- methylated amorphous SiO$_2$ with 2.8 Si-CH$_3$/nm² and 1.4 OH/nm² (model of SiOCH), reaction O-H* + Ru(EtCp)2 → O-Ru(EtCp)* + EtCpH (Ru(EtCp)2 = bis(ethylcyclopentadienyl)ruthenium) at a full inhibitor layer of (dimethylamino)dimethyl(3,3,3-trifluoropropyl)silane (bound by SiMe2(C2H4CF3)(NMe2) + H* → SiC5H10F3* + C2H7N; 0.7 per nm²), in-plane cell area 1.45 nm²: HSE06-D3(BJ)//r2SCAN+rVV10 (remark: not checked against measurements; an unconfirmed saddle; includes a rearrangement of the surface; one patch of a glass that a learned potential made; the slab may have a lower form) transition-state energy (relative to the separated reactants) 1.99 eV, activation barrier (from the adsorbed state) 2.79 eV, shift of the transition-state energy by the inhibitor (inhibited less uninhibited surface, each at its best site) 0.75 eV